First-principles data

[r2SCAN meta-GGA] MgRuNbO6 (space group P42nm): first-order pressure coefficient of the electronic gap = -5.8 meV/GPa, calculated ∂Eg/∂(ln V) = 1.09 eV, calculated direct-gap volume deformation potential aV = 0.52 eV, normalized volume derivative of the magnetic moment, (V/M)(dM/dV) = 0.12, K = 188 GPa
[r²SCAN+U] Mo₂Y₅O₁₂ (space group C2/m, monoclinic): first-order pressure coefficient of the electronic gap = -3.2 meV/GPa, calculated ∂Eg/∂(ln V) = 0.54 eV, calculated direct-gap volume deformation potential aV = 0.31 eV, normalized volume derivative of the magnetic moment, (V/M)(dM/dV) = 0.17, K = 171 GPa
[r2SCAN meta-GGA] NbSbO₄ (space group Pnna, orthorhombic): first-order pressure coefficient of the electronic gap = 2.0 meV/GPa, calculated ∂Eg/∂(ln V) = -0.17 eV, calculated direct-gap volume deformation potential aV = 1.10 eV, K = 86.1 GPa
[r²SCAN+U] Mo2Si4O7(PO4)4 (space group P-1): first-order pressure coefficient of the electronic gap = -7.7 meV/GPa, calculated ∂Eg/∂(ln V) = 0.20 eV, calculated direct-gap volume deformation potential aV = 0.20 eV, normalized volume derivative of the magnetic moment, (V/M)(dM/dV) = 0.03, K = 26.0 GPa
[r²SCAN+rVV10] CaSr₃Sb₂S (space group Immm, orthorhombic): first-order pressure coefficient of the electronic gap = -30.0 meV/GPa, calculated ∂Eg/∂(ln V) = 1.19 eV, calculated direct-gap volume deformation potential aV = 1.01 eV, K = 39.5 GPa
[r2SCAN meta-GGA] ZnCa₃Ge₅O₁₄ (space group P321, trigonal): first-order pressure coefficient of the electronic gap = 18.3 meV/GPa, calculated ∂Eg/∂(ln V) = -1.87 eV, calculated direct-gap volume deformation potential aV = -1.80 eV, K = 102 GPa
[r2SCAN meta-GGA] Sc2SiO5 (space group I41/amd): first-order pressure coefficient of the electronic gap = 13.2 meV/GPa, calculated ∂Eg/∂(ln V) = -2.30 eV, calculated direct-gap volume deformation potential aV = -2.60 eV, K = 174 GPa
[r²SCAN+U] CaLa3Co2O8 (space group Cm): first-order pressure coefficient of the electronic gap = -4.0 meV/GPa, calculated ∂Eg/∂(ln V) = 0.55 eV, calculated direct-gap volume deformation potential aV = 0.74 eV, normalized volume derivative of the magnetic moment, (V/M)(dM/dV) = 0.20, K = 138 GPa
[r2SCAN meta-GGA] Ir₂VScSb₂ (space group Pmn2₁, orthorhombic): first-order pressure coefficient of the electronic gap = -1.2 meV/GPa, calculated ∂Eg/∂(ln V) = 0.19 eV, calculated direct-gap volume deformation potential aV = 0.04 eV, K = 157 GPa
[r2SCAN meta-GGA] MoCaSr₂O₆ (space group Pmmn, orthorhombic): first-order pressure coefficient of the electronic gap = 19.1 meV/GPa, calculated ∂Eg/∂(ln V) = -1.84 eV, calculated direct-gap volume deformation potential aV = -0.65 eV, K = 96.6 GPa
[r2SCAN meta-GGA] K₂SnCl₄·H₂O (space group Pnma, orthorhombic): first-order pressure coefficient of the electronic gap = -110 meV/GPa, calculated ∂Eg/∂(ln V) = 1.39 eV, K = 12.6 GPa
[r²SCAN+rVV10] AlBiSr₂Se₅ (space group Cmc2₁, orthorhombic): first-order pressure coefficient of the electronic gap = -16.6 meV/GPa, calculated ∂Eg/∂(ln V) = 0.74 eV, calculated direct-gap volume deformation potential aV = -0.02 eV, K = 44.4 GPa
[r²SCAN+rVV10] AgBiO2 (space group P21/m): first-order pressure coefficient of the electronic gap = -44.1 meV/GPa, calculated ∂Eg/∂(ln V) = 2.25 eV, calculated direct-gap volume deformation potential aV = 1.60 eV, K = 51.1 GPa
[r2SCAN meta-GGA] TiZnAs₂O₆ (space group Cm, monoclinic): first-order pressure coefficient of the electronic gap = 35.0 meV/GPa, calculated ∂Eg/∂(ln V) = -1.94 eV, calculated direct-gap volume deformation potential aV = -0.78 eV, K = 55.4 GPa
[r²SCAN+U] blödite-type Na₂Mn(SO₄)₂·4H₂O: first-order pressure coefficient of the electronic gap = -5.9 meV/GPa, calculated ∂Eg/∂(ln V) = 0.22 eV, calculated direct-gap volume deformation potential aV = 0.22 eV, normalized volume derivative of the magnetic moment, (V/M)(dM/dV) = 0.00, K = 36.6 GPa
[r2SCAN meta-GGA] AgAlS₂O₈ (space group C2/m, monoclinic): first-order pressure coefficient of the electronic gap = 92.6 meV/GPa, calculated ∂Eg/∂(ln V) = -3.31 eV, K = 35.8 GPa